With LDA, we obtain for InTl2Hg3Y3Mg3 (space group Imm2) (remark: doubtful: it includes the strain energy of another functional's geometry) an energy of mixing from MgYHgTl and MgYHgIn in the F-43m structure of -0.101 meV/atom.